| crystal | symmetry | case | functional | remark | result |
|---|---|---|---|---|---|
| VFePt$_{6}$ | P4/mmm | - | r²SCAN with spin–orbit coupling | - | magneto-crystalline anisotropy energy density K$_{MCA}$ 3.61 MJ/m³; magnetic anisotropy energy (MAE) 1.3 meV per magnetic atom; magnetocrystalline anisotropy field μ₀H_A 15 T; magnetic hardness parameter κ 3.47; upper limit of the energy product 75 kJ/m³ |
| Mn$_{4}$Co$_{3}$Ru | Pmmm | - | r²SCAN with spin–orbit coupling | - | magneto-crystalline anisotropy energy density K$_{MCA}$ 0.044 MJ/m³; magnetic anisotropy energy (MAE) 0.0037 meV per magnetic atom |
| NbSe$_{3}$ | P2$_{1}$/m | - | r²SCAN+rVV10 | - | VLT (10 nm film) 50 % |
| CdAu$_{2}$F$_{8}$ | P4/mcc | - | r2SCAN | - | zz component of the Au electric-field-gradient tensor in its principal axis system -22.9 ×10²¹ V/m²; (V$_{xx}$ − V$_{yy}$)/V$_{zz}$ at the Au site 0.14; Au quadrupolar coupling magnitude 303 MHz; highest ν$_{NQR}$(Au) 152 MHz |
| Y$_{2}$FeB | R3m | - | r²SCAN with spin–orbit coupling | - | magneto-crystalline anisotropy energy density K$_{MCA}$ 0.11 MJ/m³; magnetic anisotropy energy (MAE) 0.058 meV per magnetic atom |
| Zr–Ga$_{2}$AsSb(110) interface | - | - | r²SCAN with HSE06 band edges | this method failed a lab check: a barrier's change between two contacts on one III–V crystal; this method failed a lab check: a barrier's change between two nitrides or other such compounds on Si or Ge | n-type Schottky barrier 0.10 eV |
| TlLaO | P4/nmm | - | r2SCAN | - | VLT (10 nm film) 25 % |
| SiO$_{2}$(01$\bar{1}$1) [P3$_{2}$21]/AlInP$_{2}$(100) [P$\bar{4}$m2] [zincblende (110)] junction | - | - | r²SCAN+rVV10 | - | work of separation (WoS) 0.97 J/m2; dipole potential step across the interface 0.24 eV |
| Y$_{3}$Co$_{2}$Ni | P4/mmm | - | r²SCAN with spin–orbit coupling | - | magneto-crystalline anisotropy energy density K$_{MCA}$ -0.11 MJ/m³; magnetic anisotropy energy (MAE) -0.041 meV per magnetic atom |
| BaMnC | P4/nmm | - | r²SCAN+rVV10 | - | average Bader volume per Ba atom 36.0 Å³; average Bader volume per Mn atom 9.9 Å³; average Bader volume per C atom 15.3 Å³ |
| L-SbOF | - | fluorine-on-oxygen antisite defect (F$_{O}$), under the most favorable growth conditions for the defect | r²SCAN+rVV10 with HSE06 band edges | - | defect formation energy at mid-gap 0.64 eV |
| Fe$_{2}$RhO$_{6}$ | P4$_{2}$/mnm | - | r2SCAN | - | Weiss constant θ 171 K |
| RbLiOsBr$_{6}$ | P312 | - | r²SCAN+rVV10 | - | mean atoms-in-molecules (AIM) charge on Rb 0.87 e; mean atoms-in-molecules (AIM) charge on Li 0.90 e; mean atoms-in-molecules (AIM) charge on Os 1.17 e; mean atoms-in-molecules (AIM) charge on Br -0.49 e |
| SrHg$_{2}$Sn$_{2}$ | C2/m | CB electrons | r²SCAN with spin–orbit coupling | The undoped crystal's own electrons and holes change the coefficient by 10 μV/K or more up to 10²¹ per cm³ at 300 K, up to 10²¹ at 600 K and up to 10²¹ at 900 K, and the second set's often at heavier doping and lower temperature too. Those values hang on the overlap, and on giving electrons and holes the same relaxation time. r2SCAN can close a real gap | thermopower S with 1e+21 carriers/cm³ at 300 K -4 μV K⁻¹ |
| a-Al$_{0.7}$La$_{0.3}$O$_{1.5}$ on GaN | - | - | r2SCAN | a learned potential made the glass | dielectric film density 4.082 g/cm³; insulator's high-frequency relative permittivity ε$_{∞}$ 3.084 |
| AgAu$_{2}$Zn$_{6}$ | C2/m | Au-197 Moessbauer spectrometry | r2SCAN | - | quadrupole splitting (QS) at the Au site 2.00 mm/s; zz component of the Au electric-field-gradient tensor in its principal axis system 18.4 ×10²¹ V/m²; (V$_{xx}$ − V$_{yy}$)/V$_{zz}$ at the Au site 0.37 |
| Y3Sc | Pmm2 | - | r2SCAN | - | mean atoms-in-molecules (AIM) charge on Sc -0.37 e |
| TaCoGa | P$\bar{6}$2m | - | r2SCAN | - | spin-wave stiffness constant D 323 meV Å²; exchange stiffness constant 3.1 pJ/m |
| TlHgAuTe$_{2}$ | P2/c | Au-197 Moessbauer spectrometry | r²SCAN+rVV10 | - | quadrupole splitting (QS) at the Au site -4.82 mm/s; zz component of the Au electric-field-gradient tensor in its principal axis system -45.3 ×10²¹ V/m²; (V$_{xx}$ − V$_{yy}$)/V$_{zz}$ at the Au site 0.15 |
| NbO(AsO$_{4}$) | P4/n | molybdenum-on-arsenic substitution (Mo$_{As}$), under the most favorable growth conditions for the defect | r²SCAN with HSE06 band edges | further charges may be stable | defect formation energy at mid-gap -0.28 eV |
| V$_{6}$CrCo | Cmmm | - | r2SCAN | - | Ranganathan–Ostoja-Starzewski anisotropy index 2.7 |
| K2P | R-3m | - | r²SCAN+rVV10 shifted to the HSE06 gap | - | direct contribution to the absorption coefficient at 589 nm 13 per μm |
| monoclinic BaSi$_{2}$O$_{5}$ | - | oxygen self-interstitial (O$_{i}$) | r²SCAN with HSE06 band edges | - | trap level E$_{t}$ − E$_{v}$ (+1/+2) 0.31 eV |
| Sc$_{2}$IrGa$_{6}$ | Cmmm | Ir-193 Moessbauer spectrometry | r2SCAN | - | quadrupole splitting (QS) at the Ir site 2.05 mm/s; zz component of the Ir electric-field-gradient tensor in its principal axis system 12.3 ×10²¹ V/m²; (V$_{xx}$ − V$_{yy}$)/V$_{zz}$ at the Ir site 0.72 |
| Co$_{3}$AuSb$_{12}$ | R$\bar{3}$ | - | r²SCAN+rVV10 | - | Au quadrupolar coupling magnitude 18.3 MHz; highest ν$_{NQR}$(Au) 9.13 MHz |
| RhIr$_{2}$Ga$_{8}$ | C2/m | - | r2SCAN | - | zz component of the Ir electric-field-gradient tensor in its principal axis system 16.1 ×10²¹ V/m²; (V$_{xx}$ − V$_{yy}$)/V$_{zz}$ at the Ir site 0.53; Ir quadrupolar coupling magnitude 317 MHz; highest ν$_{NQR}$(Ir) 166 MHz |
| Ir$_{2}$InSi$_{2}$ | I4/mmm | Ir-193 Moessbauer spectrometry | r2SCAN | - | quadrupole splitting (QS) at the Ir site -3.81 mm/s; zz component of the Ir electric-field-gradient tensor in its principal axis system -24.7 ×10²¹ V/m²; (V$_{xx}$ − V$_{yy}$)/V$_{zz}$ at the Ir site 0.00 |
| Y$_{2}$Pd$_{2}$Pt$_{4}$B | I4/mmm | - | r2SCAN | - | zz component of the Pt electric-field-gradient tensor in its principal axis system -11.6 ×10²¹ V/m²; (V$_{xx}$ − V$_{yy}$)/V$_{zz}$ at the Pt site 0.97 |
| NbSe$_{3}$(001) [P2$_{1}$/m]/ZnSnAs$_{2}$(110) [I$\bar{4}$2d] junction | - | - | r²SCAN+rVV10 | - | smallest cross-interface atomic separation 2.46 Å; dipole potential step across the interface 0.54 eV |
| Li$_{6}$AuSn | R$\bar{3}$m | - | r2SCAN | - | zz component of the Au electric-field-gradient tensor in its principal axis system 13.8 ×10²¹ V/m²; (V$_{xx}$ − V$_{yy}$)/V$_{zz}$ at the Au site 0.00; Au quadrupolar coupling magnitude 182 MHz; highest ν$_{NQR}$(Au) 91.2 MHz |
| pilsenite (Bi$_{4}$Te$_{3}$) | R$\bar{3}$m | absolute temperature 300 K | r²SCAN+rVV10 | - | median velocity of phonons carrying heat along the worst-conducting direction 0.64 km s⁻¹ |
| V$_{2}$CrAl | P4/mmm | - | r2SCAN | The state that began with all its spins parallel has lost its moments, and lies 38 meV per spin above this order in r2SCAN, which is far less than parallel spins do in the model. So its spins don't follow the model, and none of these values can be relied on | AFM ordering temperature (T$_{N}$) 1380 K; T$_{ord}$ (mean field) 2090 K; Weiss constant θ -2960 K; bandwidth of the spin-wave dispersion 892 meV; max. magnon speed 110 km s⁻¹; slowest spin-wave velocity v$_{sw}$ 50 km s⁻¹ |